Computed values

crystal & case & method & remark & result \\
\hline
the aqueous cleavage of the Si-N bond of Si(OH)3-NH2 (a cluster model of silicon nitride) by water (helped by H3PO4) & 3 further explicit waters, etchant at 1 mol/L, associative path & r2SCAN-D4/SMD//B3LYP-D4 & this method missed its lab check; the change with temperature is unreliable; another of the molecules may react from a side branch more easily; ωB97M-V's Si-N barriers are far below those from measured etch rates & log10 of the Eyring rate per bond in s⁻¹ (80 °C, 1 mol/L of etchant) 7.5; log10 of the Eyring rate per bond in s⁻¹ (160 °C, 1 mol/L of etchant) 8.1 \\
breaking of the Zr-O bond by HCl(aq) in zirconium silicate modeled as the cluster Zr(OSiH3)2(OH)-OSiH3 & 1 M pre-complexed etchant, +3 explicit H2O, new metal-ligand bond forms first & LC-ωPBE-D3(BJ)/SMD//B3LYP-D4 & this method missed its lab check; the change with temperature is unreliable; B3LYP-D4 and ωB97M-V disagree, so the saddle may be misplaced; the metal has fewer neighbors than in many solids, so may react far more easily than its film; the metal may hold too few waters; ωB97M-V's barriers on metals are below measured ones; forms with a further bridge, which can be much lower, were left out & log10 of the Eyring rate per bond in s⁻¹ (80 °C, 1 mol/L of preassociated etchant) 4.3 \\
aqueous cleavage of the Si-O bond of Si(CH2CH2CF3)(CH3)2-OSiH3 (a cluster model of a silylated oxide or low-k film) by water & extra explicit H2O: 3, medium: pure water, mechanism: associative & r2SCAN-D4/SMD//B3LYP-D4 & this method missed its lab check; the change with temperature is unreliable & log10 of the Eyring rate per bond in s⁻¹ (80 °C, in pure water) -9.8; log10 of the Eyring rate per bond in s⁻¹ (160 °C, in pure water) -7.3 \\
wet-etch step in which HF in water breaks the Y-O bond of the Y2O3 cluster model Y(OH)2(H2O)-OY(OH)2(H2O) & 3 additional explicit waters, etchant concentration 1 mol/L, via initial coordination of the entering group to the metal & LC-ωPBE-D3(BJ)/SMD//B3LYP-D4 & this method missed its lab check; the change with temperature is unreliable; the metal has fewer neighbors than in many solids, so may react far more easily than its film; the metal may hold too few waters; ωB97M-V's barriers on metals are below measured ones; forms with a further bridge, which can be much lower, were left out & log10 of the Eyring rate per bond in s⁻¹ (80 °C, 1 mol/L of etchant) 6.7 \\
Sn-O bond breaking by aqueous HF/H3O⁺ etchant in the SnF3-OSi(OH)3 cluster model of Sn silicate & 1 M pre-complexed etchant, +3 explicit H2O, new metal-ligand bond forms first & r2SCAN-D4/SMD//B3LYP-D4 & this method missed its lab check; the change with temperature is unreliable; the metal has fewer neighbors than in many solids, so may react far more easily than its film; the metal may hold too few waters; ωB97M-V's barriers on metals are below measured ones; forms with a further bridge, which can be much lower, were left out & log10 of the Eyring rate per bond in s⁻¹ (80 °C, 1 mol/L of preassociated etchant) 8.4 \\
aqueous cleavage of the Si-As bond of SiH2(OH)-AsH2 (a cluster model of arsenic-doped silicon) by HF with H3O⁺ & extra explicit H2O: 3, etchant: 1 mol/L, preassociated, mechanism: associative & PBE0-D3(BJ)/SMD//B3LYP-D4 & this method missed its lab check; the change with temperature is unreliable & log10 of the Eyring rate per bond in s⁻¹ (80 °C, 1 mol/L of preassociated etchant) 3.6 \\
the aqueous cleavage of the Si-O bond of Si(OSiH3)(OH)2-OH (a cluster model of SiO2) by H2PO4⁻ & 3 further explicit waters, etchant at 1 mol/L, associative path & PBE0-D3(BJ)/SMD//B3LYP-D4 & this method missed its lab check; the change with temperature is unreliable & log10 of the Eyring rate per bond in s⁻¹ (80 °C, 1 mol/L of etchant) 3.9; log10 of the Eyring rate per bond in s⁻¹ (160 °C, 1 mol/L of etchant) 3.7 \\
aqueous cleavage of the Si-O bond of Si-OH at a corner of the cage Si4O6, whose other corners bear H (a cluster model of SiO2) by water & extra explicit H2O: 3, medium: pure water, mechanism: associative & PBE0-D3(BJ)/SMD//B3LYP-D4 & this method missed its lab check; the change with temperature is unreliable & log10 of the Eyring rate per bond in s⁻¹ (80 °C, in pure water) 5.0; log10 of the Eyring rate per bond in s⁻¹ (160 °C, in pure water) 4.8 \\